DFT results

We ran PBEsol on tetragonal IrPdGe (P4/nmm) and found that its density of states within about 0.4 eV of the Fermi level is 0.657 states/eV per atom.

We ran PBEsol on a $\mathrm{Pt_{i}}^{0}$ center in hexagonal Pt$_{2}$Si$_{3}$ (P6$_{3}$/mmc) (supercell of 30 atoms) and found that its density of states within about 0.4 eV of the Fermi level is 0.258 states/eV per atom.

When a $\mathrm{C_{N}}$ center (next to 3 Hf and 3 Ti) in rhombohedral ordered Hf$_{0.25}$Zr$_{0.5}$Ti$_{0.25}$N (R3m) (substitution level 1/16) is calculated with PBE, the density of states within about 0.4 eV of the Fermi level is 0.342 states/eV per atom.

We ran r2SCAN on tetragonal PdGa$_{5}$ (I4/mcm) (remark: doubtful) and found that its density of states within about 0.4 eV of the Fermi level is 0.212 states/eV per atom.

We ran PBE+D3 on a $\mathrm{Ge_{As}}$ center in rhombohedral ordered In$_{0.5}$Al$_{0.5}$As$_{0.5}$Sb$_{0.5}$ (R3m) (substitution level 1/7) and found that its density of states within about 0.4 eV of the Fermi level is 0.135 states/eV per atom.

When a $\mathrm{Sb_{Se}}$ center in pyrite-type PdSe$_{2}$ (substitution level 1/16) is calculated with AM05, the density of states within about 0.4 eV of the Fermi level is 0.545 states/eV per atom.

When a $\mathrm{O_{i}}^{0}$ center in trigonal ordered Ti$_{0.5}$Zr$_{0.5}$SSe (P$\bar{3}$m1) (supercell of 24 atoms) is calculated with LDA, the density of states within about 0.4 eV of the Fermi level is 0.351 states/eV per atom.

When rock-salt LaTe (Fm-3m) is calculated with PBEsol, the density of states within about 0.4 eV of the Fermi level is 0.716 states/eV per atom.

We ran r2SCAN+D4 on a $\mathrm{Mg_{Na}}$ center in tetragonal NaAlSi (P4/nmm) (Mg doping level: 25%) and found that its density of states within about 0.4 eV of the Fermi level is 0.199 states/eV per atom.

When a neutral Zr vacancy in ZrTiPt2Si4 (Pm) (32-atom cell) is calculated with PBE (remark: doubtful: the average over energy may be far from the value at the Fermi level itself, and can even change the other way), the density of states within about 0.4 eV of the Fermi level is 0.433 states/eV per atom.

When a $\mathrm{V_{Si}}^{0}$ center (next to 4 Ge, 1 Si and 5 W) in orthorhombic W$_{3}$Ge$_{2}$Si$_{4}$ (Fmm2) (supercell of 27 atoms) is calculated with rSCAN, the density of states within about 0.4 eV of the Fermi level is 0.330 states/eV per atom.

We ran PBE on cubic In (Fm$\bar{3}$m) and found that its density of states within about 0.4 eV of the Fermi level is 0.484 states/eV per atom.

We ran PBEsol on Pd3PtAl3Ge (R3) and found that its density of states within about 0.4 eV of the Fermi level is 0.224 states/eV per atom and its energy of mixing from Pd4Al3Ge and Pt4Al3Ge in the R3 structure is -16.03 meV/atom.

When a $\mathrm{V_{C}}^{0}$ center (site 3 of 4) in trigonal MoSi$_{3}$C$_{4}$ (P3m1) (supercell of 32 atoms) is calculated with r2SCAN, the density of states within about 0.4 eV of the Fermi level is 0.327 states/eV per atom.

When C substituting for N in BaN2 (C2/c) (1 in 16) is calculated with PBEsol, the density of states within about 0.4 eV of the Fermi level is 0.479 states/eV per atom.

We ran PBE on orthorhombic ordered Ti$_{2}$TaMo$_{0.5}$W$_{0.5}$Si$_{4}$ (Amm2) and found that its density of states within about 0.4 eV of the Fermi level is 0.496 states/eV per atom.